According to TASK, TiMoCN [P31m, No. 157] (in the HfMoCN lattice) has a DOS near E_F (about ±0.4 eV) of 0.447 states/eV per atom. According to PBEsol, MnP-type ZrTe has a DOS near E_F (about ±0.4 eV) of 0.479 states/eV per atom. At the r²SCAN+D3(BJ)-ATM level, 4Hb-TaS2 [P63/mmc] (-0.5% biaxial strain in the (0001) plane) shows a DOS near E_F (about ±0.4 eV) of 0.507 states/eV per atom, a strain energy per atom of 0.762 meV/atom and an average in-plane stress (σ_xx + σ_yy)/2 (tensile > 0) of -1.282 GPa. At the HSE06 level, Ta2Nb3V [R-3m] shows a DOS near E_F (about ±0.4 eV) of 0.783 states/eV per atom, a Voigt–Reuss–Hill shear modulus of 58.08 GPa, an E_VRH of 159.0 GPa, a maximum zone-centre phonon frequency ω_max of the modelled cell of 352.9 1/cm, an excess enthalpy over a mechanical mixture of Fd-3m TaV2 and Fd-3m TaNb2 of 19.73 meV/atom and a Poisson's ratio (Voigt–Reuss–Hill average) of 0.368.